Computed values

bare W(110), HfCl4 adsorbed on a full inhibitor layer of butylamine (bound by BuNH2 → C4H10N* + ½ H2; 6.1 per nm²), less one molecule per cell,, 1.48 nm² cell, gas at 10 Pa by transition-state theory on rev-vdW-DF2//r2SCAN+rVV10 (remark: not checked against measurements; with estimated vibrations) => log10 θ_eq of the intact molecule at 250 °C, neglecting reactions -9.9
gas-phase ion-pair formation e⁻ + Ge(NMe2) → Ge⁺ + NMe2⁻ + e⁻ by ωB97M-V//ωB97X-D3(BJ) (remark: not checked against measurements) => thermochemical threshold E_th(0 K) 10.32 eV
a-InGaZnO (In:Ga:Zn = 3:1:2), In atom (bonded to 5 O and 1 H; to 6 O without the defect; 2.10 Å from the defect) at an O vacancy holding two H (charge 0; as two H on metals; the missing O was bonded to 2 In and 1 Ga; nearest metals In at 1.8 Å, Ga at 2.1 Å, In at 2.4 Å, Ga at 3.1 Å and Zn at 3.4 Å) by DFT-r2SCAN (remark: not checked against measurements; a learned potential made the glass; includes a lasting rearrangement of the glass; with the core hole its sign may differ) => ΔE_B(In 1s, initial state) with respect to the pristine-film In average 0.33 eV, initial-state ΔBE(In 1s) vs. the same atom without the defect 0.23 eV
the reaction RuCl4* + H* → RuCl3* + HCl* on Ru(0001) by rev-vdW-DF2 (remark: this method puts whole depositions too far uphill) => surface reaction energy ΔE, each adsorbate in its own cell 1.93 eV
amorphous Al2O3 with 7.2 OH per 100 Å² of surface, H2O adsorbed on a full inhibitor layer of bis(dimethylamino)dimethylsilane (bound by SiMe2(NMe2)2 + H* → SiC4H12N* + C2H7N; 1.8 per nm²), 1.11 nm² cell by r2SCAN+rVV10 (remark: one patch of a glass that a learned potential made; the slab has a lower form) => closest O···Al contact, O of the molecule to Al of the surface 2.19 angstrom, closest H···O contact, H of the molecule to O of the surface 1.67 angstrom, largest O-H bond stretch on adsorption 4 %, net molecular charge in the adsorbed state (Bader partitioning) -0.05 e
monoclinic hafnium oxide (space group P2_1/c), interstitial N atom, net spin 1 μB at charge 0 and 0 μB at charge -1 by DFT-r2SCAN (remark: the host also self-traps holes; such energies were too low in their lab check) => vertical photoluminescence energy for hole capture at charge -1 0.48 eV, vertical valence-band-to-defect transition energy, initial charge 0 3.51 eV
interstitial H in amorphous In-Ga-Zn oxide (In:Ga:Zn = 3:2:1), Fermi level at the conduction band minimum, against ½H2 by DD-PBE0 (remark: a learned potential made the glass; the activation energy is too high, to judge by measurements) => sample-to-sample σ of the lowest-site formation energy plus long-range migration barrier, q = +1 0.10 eV
amorphous InGaZnO4 generated with a cooling rate of 270 K/ps, O atom (bonded to 1 In and 3 Zn; 2.98 Å from the defect) at an O vacancy holding one H (charge +1; as H on metal; the missing O was bonded to 1 In, 1 Ga and 2 Zn; nearest metals Ga at 1.9 Å, In at 2.2 Å, Zn at 2.3 Å, Zn at 2.5 Å and Zn at 3.6 Å) by DFT-r2SCAN (remark: such values missed their lab check; a learned potential made the glass; includes a lasting rearrangement of the glass) => ¹⁷O NMR quadrupolar coupling parameter C_Q 0.71 MHz, quadrupolar asymmetry 0.88